Task: estimate the DFT-r2SCAN result for SrEuCu₂S₂F₂ in P4mm, #99.
Answer: μ_0M 0.62 T

Task: estimate the DFT-r2SCAN result for LaY₃Ga₂ in Pmc2₁, #26.
Answer: μ_0M 0.14 T and Fermi-level spin polarization 94 %

Task: estimate the DFT-r2SCAN result for Rb₂Cu₂CrS₄ in P4₂/mcm, #132.
Answer: μ_0M 0.11 T

Task: estimate the r2SCAN+U result for Sr₆FeIr₂O₁₂ in C2/m, #12.
Answer: μ_0M 0.32 T and Fermi-level spin polarization -100 %

Q: What does DFT-r2SCAN give for WNi4Pt4 in I4/mmm?
A: The μ_0M is 0.20 T and the Fermi-level spin polarization is -47 %.

Q: What does r2SCAN+rVV10 give for K₄Y₃USe₈ in R3̄m, #166?
A: The μ_0M is 0.075 T.

Task: estimate the r2SCAN+rVV10 result for MnBr₂F₈ in P1̄, #2.
Answer: μ_0M 0.37 T

Task: estimate the DFT-r2SCAN result for Pu₃O₄Te in P4/mmm, #123.
Answer: μ_0M 1.16 T and Fermi-level spin polarization 100 %

Q: What does r2SCAN+U+rVV10 give for Na₂MnCl₆ in R3̄, #148?
A: The μ_0M is 0.17 T.

Q: What does r2SCAN+rVV10 give for Rb2LiGdI6 in Fm-3m?
A: The μ_0M is 0.20 T.

Task: estimate the r2SCAN+U result for NiFe(BO3)2 in R-3.
Answer: μ_0M 0.80 T and Fermi-level spin polarization 100 %

Task: estimate the r2SCAN+U+rVV10 result for Cs₂KCu₂Cl₆ in C2/m, #12.
Answer: μ_0M 0.034 T and Fermi-level spin polarization -100 %